Simulation summary

derived from HSE06, and from the study of doping limits (r2SCAN+rVV10, against HSE06's band edges) run on NaMgAs (P4/nmm) finished: span between the two doping limits = 2.27 eV
derived from HSE06, and from the study of doping limits (r2SCAN+rVV10, against HSE06's band edges) run on MgCd3S4 (P-43m, no. 215) finished: span between the two doping limits = 3.06 eV
derived from HSE06, and from the study of doping limits (r2SCAN, against HSE06's band edges) run on BaCuTeF (P4/nmm, no. 129) finished: span between the two doping limits = 1.29 eV
derived from HSE06, and from the study of doping limits (r2SCAN+rVV10, against HSE06's band edges) run on Cu2CdSnTe4 (I-42m, no. 121) finished: span between the two doping limits = 0.46 eV
derived from HSE06, and from the study of doping limits (r2SCAN+rVV10, against HSE06's band edges) run on Cu2In2TeS3 (C2) finished: span between the two doping limits = 1.31 eV
derived from HSE06, and from the study of doping limits (r2SCAN, against HSE06's band edges) run on Sr3MoO6 (R-3, no. 148) finished: span between the two doping limits = 3.10 eV
derived from HSE06, and from the study of doping limits (r2SCAN, against HSE06's band edges) run on RuSi4P4 (P1, no. 1) finished: span between the two doping limits = 2.01 eV
derived from HSE06, and from the study of doping limits (r2SCAN, against HSE06's band edges) run on Rb2InGe4As7 (Cm) finished: span between the two doping limits = 0.24 eV
derived from HSE06, and from the study of doping limits (r2SCAN, against HSE06's band edges) run on Nd4N2S3 (C2/m, no. 12) finished: span between the two doping limits = 2.23 eV
derived from HSE06, and from the study of doping limits (r2SCAN+rVV10, against HSE06's band edges) run on luzonite-type In3GaAs4 (P-43m, no. 215) finished: span between the two doping limits = 2.13 eV
derived from HSE06, and from the study of doping limits (r2SCAN, against HSE06's band edges) run on Cu2MgIn2S5 (Cm) finished: span between the two doping limits = 0.98 eV
derived from HSE06, and from the study of doping limits (r2SCAN, against HSE06's band edges) run on CuPS (Pnma, no. 62) finished: span between the two doping limits = 2.33 eV
derived from HSE06, and from the study of doping limits (r2SCAN+rVV10, against HSE06's band edges) run on Ag2HfTe3 (C2/m, no. 12) finished: span between the two doping limits = 0.49 eV
derived from HSE06, and from the study of doping limits (r2SCAN, against HSE06's band edges) run on SrCaGe (Pnma, no. 62) finished: span between the two doping limits = 1.92 eV
derived from HSE06, and from the study of doping limits (r2SCAN+rVV10, against HSE06's band edges) run on HgCdSeS (Cc, no. 9) finished: span between the two doping limits = 1.53 eV
derived from HSE06, and from the study of doping limits (r2SCAN+rVV10, against HSE06's band edges) run on ZnGeAsP (I212121, no. 24) finished: span between the two doping limits = 1.47 eV
derived from HSE06, and from the study of doping limits (r2SCAN, against HSE06's band edges) run on Be2GeSiAs4 (I-4) finished: span between the two doping limits = 1.67 eV
derived from HSE06, and from the study of doping limits (r2SCAN+rVV10, against HSE06's band edges) run on SiP (P63/mmc) finished: span between the two doping limits = 2.86 eV
derived from HSE06, and from the study of doping limits (r2SCAN, against HSE06's band edges) run on GaAl4Sb5 (Imm2, no. 44) finished: span between the two doping limits = 2.13 eV
derived from HSE06, and from the study of doping limits (r2SCAN, against HSE06's band edges) run on Cu2GaAlS4 (I-4, no. 82) finished: span between the two doping limits = 1.85 eV
derived from HSE06+D3, and from the study of doping limits (r2SCAN, against HSE06's band edges) run on LiPN2 (I-42d) finished: span between the two doping limits = 3.98 eV
derived from HSE06, and from the study of doping limits (r2SCAN+rVV10, against HSE06's band edges) run on GaAsSe (Pnma) finished: span between the two doping limits = 1.46 eV
derived from HSE06, and from the study of doping limits (r2SCAN, against HSE06's band edges) run on ZnBeSi2N4 (I-4) finished: span between the two doping limits = 2.21 eV
derived from HSE06, and from the study of doping limits (r2SCAN, against HSE06's band edges) run on LaZn3As3 (Pnma, no. 62) finished: span between the two doping limits = 1.31 eV
derived from HSE06, and from the study of doping limits (r2SCAN+rVV10, against HSE06's band edges) run on MgZn4Te5 (I-4, no. 82) finished: span between the two doping limits = 2.24 eV
derived from HSE06, and from the study of doping limits (r2SCAN+rVV10, against HSE06's band edges) run on BaCaTe2 (R-3m, no. 166) finished: span between the two doping limits = 3.87 eV
derived from HSE06, and from the study of doping limits (r2SCAN, against HSE06's band edges) run on SrZnO2 (Pnma, no. 62) finished: span between the two doping limits = 3.37 eV
derived from HSE06, and from the study of doping limits (r2SCAN+rVV10, against HSE06's band edges) run on Cd3ZnTe4 (I-42m, no. 121) finished: span between the two doping limits = 2.14 eV
derived from HSE06, and from the study of doping limits (r2SCAN, against HSE06's band edges) run on MgZnO2 (P3m1) finished: span between the two doping limits = 4.39 eV
derived from HSE06, and from the study of doping limits (r2SCAN, against HSE06's band edges) run on Lu2MgSe4 (Fd-3m) finished: span between the two doping limits = 2.99 eV
derived from HSE06, and from the study of doping limits (r2SCAN+rVV10, against HSE06's band edges) run on HgZnTe2 (I-42d, no. 122) finished: span between the two doping limits = 1.38 eV
derived from HSE06, and from the study of doping limits (r2SCAN+rVV10, against HSE06's band edges) run on Cu4GeP8 (I41/a) finished: span between the two doping limits = 1.09 eV